a-HfO2 with an OH site density of 6.7 sites/nm², (cyclopentadienyl)tris(dimethylamido)hafnium adsorbed on a full inhibitor layer of trimethoxy(phenyl)silane (bound by SiPh(OMe)3 + H* → SiC8H11O2* + CH4O; 2.5 per nm²), less one molecule per cell,, 1.19 nm² supercell; transition-state theory on optB88-vdW//r2SCAN+rVV10 (remark: not checked against measurements; one patch of a glass that a learned potential made; the reference layer relaxed to a lower form; with estimated vibrations); Arrhenius E_des for intact molecular desorption at 250 °C: 1.27 eV; log10 of the molecular desorption rate constant in s⁻¹ at 150 °C: 3.9; log10 of the molecular desorption rate constant in s⁻¹ at 250 °C: 6.8; log10 of the molecular desorption rate constant in s⁻¹ at 350 °C: 8.8
pristine TiN(100), reaction [C2H5S]* + Mo(CO)6 → [C2H5S]Mo(CO)5* + CO at a full inhibitor layer of diethyl sulfide (bound by Et2S → C2H5S* + C2H5*; 2.2 per nm²), less one molecule per cell,, 1.78 nm² supercell; rev-vdW-DF2//r2SCAN+rVV10 (remark: not checked against measurements); ΔE_rxn (separated reactants → adsorbed products): -0.35 eV; overall energy change of reaction from isolated reactants to isolated products: -0.36 eV
methylated amorphous SiO2 (a model of SiOCH), with 2.8 Si-CH3 and 1.4 OH per nm², carrying the product of O-H* + Ru(acac)2(CO)2 → O-Ru(acac)(CO)2* + Hacac, reaction Ru(acac)(CO)2* + H2 → RuH(CO)2* + Hacac, lateral cell area 1.45 nm², under 10 Pa of gas; transition-state theory on rev-vdW-DF2//r2SCAN+rVV10 (remark: not checked against measurements; one patch of a glass that a learned potential made; the slab may have a lower form); E_a(from adsorbed state, 250 °C) in the Arrhenius rate law: 0.74 eV; log10 of the surface reaction rate constant relative to the adsorbed state, k in s⁻¹, T = 250 °C: 5.5; log10(k_−1/s⁻¹) for the reverse step at 250 °C: 3.1; activation energy from the local Arrhenius slope for gaseous product desorption at 250 °C: 1.22 eV; log10 of the first-order rate constant for desorption of the gaseous product in s⁻¹ at 250 °C: 6.3; log10 of the reactive uptake coefficient at 250 °C: -7.1